Computed values

Within r2SCAN, ErCoGe2 (space group Cmcm) is found to have a resistivity times mean free path along worst axis of 40.7 ×10⁻¹⁶ Ω m².